{"compound": "monoclinic ZrO2", "system": "point defect Te_{O}, charge +1, spin 1/2, on the O site with 3 Zr at a mean 2.09 Å, about C1 symmetry, nucleus: Zr with 6 O at 2.04 to 2.31 Å and 1 Te at 2.71 Å, 2.71 Å from the atom with the most spin", "method": "DD-PBE0 on HSE06 geometries", "remark": "this charge is never the stable one; the isotropic part lacks core polarization", "⁹¹Zr anisotropic hyperfine coupling constant b (A∥ = a + 2b) [MHz]": -13.8}